Computed values

CsIF2 [R-3m] by SCAN → hole effective mass m_h* harmonically averaged over directions 2.110 m_e
Au8In2Bi [P-1], (100) in-plane biaxial strain of -0.8% by MACE-MPA-0 (machine-learned potential) (remark: doubtful) → V/N 20.9 Å3/atom
Fe6InSi [R-3m], without spin polarization by RPA@PBEsol (remark: doubtful: it includes the strain energy of another functional's geometry) → relative energy vs. the run started from ferromagnetic order 302.7 meV per Fe atom
Fr2KScCl6 [Fm-3m], cell parameters taken from Fr2KAlCl6 by HSE06 → onset of the high-absorption region (α ≥ 10/μm) 6.040 eV, reflectance at 589 nm 6.863 %, refractive index n (λ = 589 nm) 1.710, extinction coefficient at 589 nm 0.000, refractive index n (λ = 193 nm) 2.259, extinction coefficient at 193 nm 0.632